First-principles data

LiAgMnCl4 (space group Imma) was studied in r2SCAN+U, where its Neel temperature equals 3.5 K, its mean field temperature equals 6.1 K, its Curie Weiss temperature equals -0.36 K, its magnon bandwidth equals 1.3 meV, its fastest magnon speed equals 0.28 km/s and its slowest magnon speed equals 0.06 km/s. Within r2SCAN+U+rVV10, Mn3SnBr8 (space group R-3m) is found to have an electrons per atom (filled shells, Mn 3d) of 5.2, a band centre from the valence band top (filled shells, Mn 3d) of -4.14 eV, an electrons per atom (filled shells, Sn 5s) of 2.0, a band centre from the valence band top (filled shells, Sn 5s) of -5.02 eV, an electrons per atom (filled shells, Sn 5p) of 1.5 and an electrons per atom (filled shells, Br 4p) of 5.5. NdCuAl3 (space group I4mm) was studied in r2SCAN, where its states at the Fermi level equals 0.25 per eV per atom. Within r2SCAN+rVV10, C17H16Br2N2O2Zn (space group P-1) is found to have a nearest neighbours (N–H) of 1.03 Å, a nearest neighbours (H–C) of 1.08 Å, a nearest neighbours (N–C) of 1.28 Å, a nearest neighbours (C–O) of 1.31 Å, a nearest neighbours (C–C) of 1.38 Å and a nearest neighbours (C–Br) of 1.90 Å. Within HSE06, Fr2LiYbI6 (space group Fm-3m) is found to have a calculated band gap of 1.23 eV. Within r2SCAN, MnRh2Zn (space group P4/mmm) is found to have a nearest neighbours (Rh–Zn) of 2.59 Å and a nearest neighbours (Mn–Rh) of 2.61 Å. Ba2CaCu2 (space group P4/mbm) was studied in r2SCAN, where its resistivity times mean free path along worst axis equals 33.5 ×10⁻¹⁶ Ω m². Nb2Co2AlBi (space group I-42d) was studied in r2SCAN, where its distance to the next valence band equals 0.00 eV. Sc2PdAgGa4 (space group Amm2) was studied in r2SCAN, where its mean Bader charge (Sc) equals 1.55 e, its mean Bader charge (Pd) equals -1.18 e, its mean Bader charge (Ag) equals -0.93 e and its mean Bader charge (Ga) equals -0.25 e. Within HSE06, C8H6Cl2LiN2O5 (space group P-1) is found to have a calculated band gap of 1.25 eV. Within r2SCAN, Ba2Pd2Ag (space group C2/c) is found to have a mean Bader charge (Ba) of 1.17 e, a mean Bader charge (Pd) of -0.89 e and a mean Bader charge (Ag) of -0.57 e. Within r2SCAN, CoRhIr (space group Imm2) is found to have a states at Fermi level with spin-orbit coupling of 1.24 per eV per atom and a cohesive energy with spin-orbit coupling of 5.37 eV/atom. Within r2SCAN, Ag5Al (space group Cm) is found to have a mean Bader basin volume (Ag) of 17.9 Å³ and a mean Bader basin volume (Al) of 12.0 Å³. ZnGaSn2 (space group P4/mmm) was studied in r2SCAN, where its formation energy equals 0.24 eV per atom. LaAgZn (space group C2/m) was studied in r2SCAN, where its elastic constant (C46) equals 5.3 GPa. tungstic oxide (space group Pbcm) was studied in r2SCAN, where its electron effective mass equals 0.41 electron masses. As measured, WO3 (P21/c) has an electron mass of 0.9 m_e (298 K, approximate value). Within r2SCAN, Y6FeAl2 (space group P-62m) is found to have a width of hyperbolic range of 0.00 eV and a mean interband ε2 from 800 to 2500 nm of 33. Within r2SCAN, ScTiNi (space group Pnma) is found to have a colour CIELAB (L*) of 75, a colour CIELAB (a*) of 0.00, a colour CIELAB (b*) of 1 and a colour CIELAB (C*) of 1. Within r2SCAN, URhGa (space group P-62m) is found to have a states at the Fermi level of 0.78 per eV per atom. Within r2SCAN, LaNi5Si2 (space group Immm) is found to have a permittivity at 633 nm (ε1) of -6.8 and a permittivity at 633 nm (ε2) of 18. Hf2ZrIr2In3 (space group Amm2) was studied in r2SCAN, where its mean interband ε2 from 800 to 2500 nm equals 41. GdScGe2O7 (space group C2) was studied in r2SCAN, where its elastic constant (C44) equals 39.3 GPa, its elastic constant (C55) equals 74.3 GPa, its elastic constant (C66) equals 48.6 GPa, its elastic constant (C15) equals -4.2 GPa, its elastic constant (C25) equals 39.5 GPa and its elastic constant (C35) equals 19.9 GPa. Within r2SCAN+rVV10, FrHo5S8 (space group C2/m) is found to have a formation energy of -2.35 eV per atom. VCoGa2 (space group P4/mmm) was studied in r2SCAN, where its interband ε2 (3 eV) equals 11 and its interband ε2 (5 eV) equals 11.